compound & symmetry & system & experiment & theory & remark & result \\
\hline
GaP & R-3m & neutral Ga-on-P antisite, 28-atom cell, Ga-rich & - & DFT (PBE) & - & defect formation energy 1.1 eV \\
gamma-P3N5 & Imm2 & (100) surface, 5.2 Å film & P3N5 (amorphous): optical gap = 5.1 eV (film, approximate value) & PBE+D4 & - & calculated band gap 1.6 eV \\
Ge3SiO8 & Immm & neutral O vacancy (site 1 of 3), 36-atom cell, from the pure elements & - & SevenNet-0 (machine-learned potential) & - & defect formation energy 4.7 eV \\
tetragonal SnCuO₂ & P4mm, tetragonal & - & - & optB88-vdW & doubtful & density of states within about 0.4 eV of the Fermi level 0.354 states/eV per atom \\
MnBi₂Se₂Te₂ & - & Zr incorporated on the Bi sublattice (Zr_Bi) in a sheet, on 1 of 8 sublattice sites & - & DFT (PBE) & - & work function 4.5 eV \\
trigonal Al₂AsBi(112̄0) slab & P3m1, trigonal & 6.4 Å thick film & - & DFT (PBE) & - & mean distance to the nearest neighbour 2.540 Å; distance between the film's outermost nuclei 5.124 Å; shortest distance between two atoms 2.447 Å \\
hexagonal ThCu₂H₂ & P6/mmm, hexagonal & neutral vacant H site (Va_H), 30-atom host supercell & - & r2SCAN+SOC & - & density of states within about 0.4 eV of the Fermi level 0.455 states/eV per atom \\
rhombohedral germanium(II) sulfide & R3m, rhombohedral & neutral H interstitial defect (Hᵢ), 32-atom host supercell & - & DFT (PBEsol) & - & largest shift of a host atom 0.341 Å \\
tetragonal ZrGa₃ & I4/mmm, tetragonal & Al incorporated on the Ga sublattice (Al_Ga) (site 2 of 2), 16.7% Al doping & - & RPBE & - & density of states within about 0.4 eV of the Fermi level 0.326 states/eV per atom \\
rhombohedral In₂CTe & R3m, rhombohedral & Zn incorporated on the In sublattice (Zn_In) (3-fold site), 12.5% Zn doping & - & DFT (PBEsol) & - & lattice constant a 3.869 Å; lattice constant c 21.85 Å; mean distance from the doped site to its 3 nearest neighbours 2.146 Å; change in volume per atom -3.158 % \\
rhombohedral ordered Hf₀.₈Ti₀.₂C & R3̄m, rhombohedral & neutral vacant Ti site (Va_Ti), 40-atom host supercell & - & DFT (r2SCAN) & - & mean outward shift of the defect site's first shell of neighbours 0.088 Å; largest shift of a host atom 0.092 Å \\
monoclinic ordered Ga₀.₈₇₅Al₀.₁₂₅As & Pm, monoclinic & N incorporated on the As sublattice (N_As) (site 1 of 6), on 1 of 16 sublattice sites & - & DFT (r2SCAN) & - & lattice constant a 6.500 Å; lattice constant b 7.877 Å; lattice constant c 6.823 Å; mean distance from the doped site to its 4 nearest neighbours 2.047 Å; change in volume per atom -4.084 % \\
B2 CoFe(110) slab & Pm3̄m, cubic & 8.0 Å thick film & - & DFT (PBE) & - & work function 4.9 eV \\
trigonal tin monophosphide(112̄0) slab & P3̄m1, trigonal & 4.2 Å thick film & - & DFT (LDA) & - & density of states within about 0.2 eV of the Fermi level 0.475 states/eV per atom \\
cubic aluminum monophosphide(110) slab & - & 9.7 Å thick film & - & DFT (PBE) & - & ionization energy 5.7 eV \\
tetragonal ordered SrHf₀.₅Ti₀.₅O₃ & I4/m, tetragonal & neutral vacant Hf site (Va_Hf), 40-atom host supercell & - & DFT (PBE) & - & net spin moment of the cell 4 μB; largest spin moment on one atom 0.343 μB \\